Simulation summary

- Ga3P2As (Cm), Cm order: PBEsol energy relative to the Imm2 order 2.091 meV/atom
- Sc3AlN4 (Imm2): LDA volume 12.1 Å³/atom
- PdBrCl (Cc), +1% uniaxial strain along [100]: rev-vdW-DF2 lattice constant a 12.48 Å, lattice constant b 3.847 Å, lattice constant c 6.456 Å, density 4.858 g/cm³, mean distance to the nearest neighbour 2.374 Å, shortest distance from Pd to its first shell of neighbours 2.340 Å
- ordered AlP0.8As0.2 (Imm2), -3% uniaxial strain along [100]: PBEsol calculated smallest direct gap 1.076 eV
- Sn2Ge2SeSTe2 (Pm), -1.5% biaxial strain in the (001) plane: r2SCAN+rVV10 volume 26.9 Å³/atom
- Ba2SrTi3O9 (Cm): r²SCAN lattice constant a 9.782 Å, lattice constant b 5.628 Å, lattice constant c 6.891 Å, density 5.688 g/cm³, mean distance to the nearest neighbour 2.068 Å, β of the conventional cell 90.06 °
- GeSiO4 (F-43m), at 1.5 GPa: PBEsol static dielectric constant 4.3
- orthorhombic magnesium germanium nitride, +1% biaxial strain in the (001) plane: vdW-DF-cx hole mass (harmonic mean over directions) 0.548 m_e
- HfAlC2 (P4/mmm): r²SCAN formation energy -0.21 eV/atom
- TaCo (P-6m2): PBEsol (remark: doubtful) density of states within about 0.2 eV of the Fermi level 1.429 states/eV per atom
- B2 NiAl (Pm-3m): rev-vdW-DF2 elastic constant C44 118.9 GPa, Poisson's ratio (Hill average) 0.306, longitudinal speed of sound in a polycrystal 6.617 km/s, transverse speed of sound in a polycrystal 3.500 km/s, elastic Debye temperature 509.9 K [experimental value: C44 = 112 GPa (B2, single crystal, 298 K), Poisson's ratio = 0.313 (298 K)]
- antiperovskite La3AlN (Pm-3m), at 1 GPa: PET-MAD-S 1.6 (machine-learned potential) lowest optical phonon at the zone centre (negative if imaginary) 59.95 cm⁻¹